formula & symmetry & system & method & remark & result \\
\hline
Cu2KRbSe2 & P-3m1 & - & DFT (PBEsol) & - & lowest optical-branch frequency at the BZ center (negative for an imaginary mode) 48.56 1/cm; average lattice thermal conductivity at room temperature 2.565 W/mK; κL perpendicular to c at room temperature 3.259 W/mK; c-axis lattice thermal conductivity at room temperature 1.177 W/mK; lattice thermal conductivity (κxx + κyy + κzz)/3 at room temperature with one isotope per element 2.595 W/mK \\
orthorhombic LaO3Sc & Pnma & (001)-plane biaxial strain: -0.8% & DFT (r2SCAN) & - & E(ε) − E(0) 1.473 meV atom⁻¹; mean in-plane stress σ∥ (positive = tensile) -2.238 GPa \\
AuGaZr & F-43m & - & PET-OMat-S (machine-learned potential) & - & modulus of rigidity (Hill average) 47.97 GPa; Hill-averaged Young's modulus 127.0 GPa; stiffness matrix element C11 167.3 GPa; stiffness matrix element C12 96.71 GPa; stiffness matrix element C44 58.89 GPa; Hill-averaged Poisson ratio 0.324 \\
AlO4V & F-43m & (001)-plane biaxial strain: +2% & hybrid DFT (HSE06) & - & lowest optical-branch frequency at the BZ center (negative for an imaginary mode) 55.91 1/cm \\
Ca2DyS3 & P-3m1 & - & hybrid DFT (HSE06) & - & DOS near EF (about ±0.2 eV) 0.599 states/eV per atom; degree of spin polarisation around EF -86.52 %; largest local magnetic moment (spin contribution) 4.146 μ_B \\
MgZrZn6 & P4/mmm & - & MS-B86bl & - & DOS near EF (about ±0.2 eV) 0.533 states/eV per atom \\
HfMo4Sc & F-43m & - & DFT (LDA) & - & calculated band gap Eg 0.0 eV \\
CN3Nb3Ti & P4mm & - & r²SCAN+SOC & doubtful: it includes the strain energy of another functional's geometry & formation energy per atom -1.2 eV atom⁻¹ \\